DFT results

formula; space group; system; method; remark; result
initially bare monoclinic HfO2(-111), then modified (added HBr: 0.8 per nm²); -; recoil ejection of HfBr from the surface, kick along the outward normal to the group HfBr as a whole with ligands that it shared with its neighbours, which has 6 Hf-O and 2 Br-Hf bonds to the surface and whose Hf lies 2.03 Å below the highest atom, 1.31 nm² cell at 0 K, one trajectory after a recoil of 22.89 eV, the departing fragment being the kicked atoms with any ligands that hung on them, less any that have broken away; r²SCAN molecular dynamics; -; "sum of the atomic-sphere magnetic moments of the departing fragment at 13.3 fs 0.00 μB; sum of the atomic-sphere magnetic moments of the departing fragment at 26.8 fs 0.00 μB; sum of the atomic-sphere magnetic moments of the departing fragment at 40.3 fs 0.00 μB; sum of the atomic-sphere magnetic moments of the departing fragment at 56.8 fs 0.00 μB; sum of the atomic-sphere magnetic moments of the departing fragment at 74.8 fs 0.00 μB; sum of the atomic-sphere magnetic moments of the departing fragment at 94.3 fs 0.00 μB"
amorphous Ga-Zn oxide (Ga:Zn = 2:1); -; Ga atom (bonded to 4 O at 1.86 to 1.90 Å), defect-free, quenched sample 8; r²SCAN with semicore states; "such values missed their lab check; a learned potential made the glass"; C_Q (e²qQ/h) of ⁷¹Ga 19.7 MHz
transition state of the gas-phase ligand metathesis of W(CH₃)₆ with Si₂H₆ yielding WH(CH₃)₅ and CH₃SiH₂SiH₃; -; on the singlet potential energy surface; ωB97X-D3(BJ); -; "distance between the Si and C atoms of the bond being made 2.00 Å; Mayer's bond order for the nascent silicon-carbon bond 0.81"
disilicon dinitride oxide (Si₂N₂O); Cmc2₁; sinoite-type, c < b < a setting, (001)[010] shear, all other stress components relaxed; HSE06 on r²SCAN geometries; on a coarse k-mesh that may miss the band edges; bandgap at the r2SCAN peak stress 4.43 eV
one S atom on free-standing monolayer h-BN with a single B vacancy; -; -; RPBE-D3(0) on r²SCAN+rVV10 geometries; "r2SCAN+rVV10 missed the one such barrier measured; only between two bound sites, not for getting free; leaving the opening costs more; partly strain, at r2SCAN+rVV10's lattice constant"; permeation barrier across the sheet relative to the landing site 2.63 eV
short-circuited Ru(0001)/Hf₀.₅Zr₀.₅O₂(111)/Ru(0001) capacitor with a polar Pca2_1 film; -; thickness 6 cation planes, ordered alloy, hcp Ru electrodes strained onto the film, abrupt single-domain, P with respect to cubic fluorite, top interface with its first electrode layer replaced by Mo, P directed away from the top; RPBE on r²SCAN+rVV10 geometries; not checked against measurements; change in the top-interface n-type Schottky barrier height relative to the unmodified interface -0.60 eV
rutile (titanium dioxide); -; Ga_Ti-V_O, charge 0, spin 1/2, about C1 symmetry, nucleus: Ti with 6 O at 1.86 to 2.03 Å, 2.83 Å from the atom with the most spin; r²SCAN on HSE06 geometries; the defect's images may have set the spin's place; Voronoi atomic spin population ρ 0.116 electrons
zircon-type hafnium silicate; -; B_Si-P_Si, charge +1, spin 1/2, about Cs symmetry, nucleus: Si with 4 O at 1.62 to 1.63 Å, 3.22 Å from the atom with the most spin; HSE06 hybrid DFT; the isotropic part lacks core polarization; "²⁹Si HFC A_xx (principal value of smallest magnitude) 0.09 MHz; intermediate-magnitude principal value of the ²⁹Si hyperfine tensor 1.11 MHz; ²⁹Si HF tensor principal value A_ii (largest in magnitude) 1.25 MHz"
AlSb; F-43m; Li on Al's site, with the pure elements as reservoirs; r²SCAN+rVV10 with HSE06 band edges; not checked against measurements; "defect formation enthalpy with the Fermi energy at midgap 0.56 eV; preferred defect charge q with the electron chemical potential at mid-gap -2 e"
alpha-Al2O3; R-3c; N on O's site next to interstitial Cu, charge +3, spin 3/2, about C1 symmetry, nucleus: O with 4 Al at 1.90 to 2.13 Å and 1 Cu at 1.92 Å, 2.74 Å from the atom with the most spin, mean of 2 alike; PBEsol on HSE06 geometries; the sign means little, as η is near 1; ¹⁷O quadrupole coupling constant -3.11 MHz
Ni₂Al₃; P3̄m1; D5₁₃, shear plane (0001), shear direction [1̄21̄0], other five stress components held at zero; r2SCAN meta-GGA; the indices depend on the axes' setting, which may be turned 180° about c from the usual one; "strain energy at 1.4% shear strain 0.9 meV/atom; strain energy at 3.5% shear strain 5.3 meV/atom; strain energy at 7% shear strain 20.9 meV/atom; strain energy at 10.5% shear strain 46.3 meV/atom; strain energy at 14% shear strain 80.9 meV/atom; strain energy at 17.5% shear strain 123.1 meV/atom"
adsorbate-free (111) surface of CoSi₂ with Si/Co/Si as its top three atomic layers; -; I atom (bonded to Co and Si of the surface) of reacted TiI4 (split into I3Ti (on Co and Si) and I (on Co and Si)), coverage = 0.91/nm2; r²SCAN on r²SCAN+rVV10 geometries; other products may be lower; "I Bader charge (ground state) -0.28 e; atoms-in-molecules (AIM) charge on I with the core vacancy present and its charge counted 0.07 e; gain in QTAIM electron population of the adsorbate due to the core hole (exaggerates the charge transfer) 0.73"
gas-phase protolysis Ru(acac)2(CO)2 + HCl → Ru(acac)Cl(CO)2 + Hacac; -; Hacac: acetylacetone (enol), acac: acetylacetonate; transition-state theory with Eckart tunneling on ωB97M-V//ωB97X-D3(BJ) (ωB97X-V for some structures); this method missed its lab check on rates; "log₁₀ of the rate coefficient in cm³ molecule⁻¹ s⁻¹ at 100 °C in the high-pressure limit -23.4; log₁₀ of the rate coefficient in cm³ molecule⁻¹ s⁻¹ at 200 °C in the high-pressure limit -21.3; log₁₀ of the rate coefficient in cm³ molecule⁻¹ s⁻¹ at 300 °C in the high-pressure limit -19.9; log₁₀ of the rate coefficient in cm³ molecule⁻¹ s⁻¹ at 400 °C in the high-pressure limit -18.9"
the aqueous oxidation of the Ge-Ge bond of Ge(OGeH3)(GeH3)2-GeH3 (a cluster model of germanium under its native oxide) by peracetic acid; -; 3 further explicit waters, etchant at 1 mol/L, multistep oxidation; ωB97M-V/C-PCM//B3LYP-D4; "this method missed its lab check; probably too high, as this functional overestimates saddles with a long O-O bond"; ΔG‡ of TS2 for Ge–O formation with Ge–Ge cleavage, O–O cleavage and H transfer at 25 °C, measured from the separated reactants 117.6 kJ/mol
initially uncovered monoclinic-phase ZrO₂ (1̄11) facet following adsorption of 6.8 HBr per square nanometre; -; reaction HBr(g) → HBr(surface, split or whole), A = 1.33 nm² per surface cell; r²SCAN+rVV10; "not checked against measurements; a rebuilt layer, which a real surface needn't reach"; avg. reaction energy, initial coverage 5.3 nm⁻², final coverage as stated -0.49 eV
gas-phase proton-transfer reaction GaFI₂ + HI → GaI₃ + HF; -; -; r²SCAN-D4//ωB97X-D3(BJ); the same calculation in ωB97M-V missed its lab check on activation energies; activation enthalpy at 298 K relative to the separated reactants on the singlet surface -23.6 kJ/mol